Simulation summary

YLu3Zr2P6 [Amm2], +0.75% biaxial strain in the (010) plane; PET-OMAD-S (machine-learned potential); volume 19.8 Å3/atom
AuCa₂ [Cmce, no. 64], uniaxial strain ε = +0.5% along [100]; PET-OMat-S (machine-learned potential) (remark: without LO-TO splitting); highest phonon wavenumber at q = 0 (without LO–TO splitting) 169 cm-1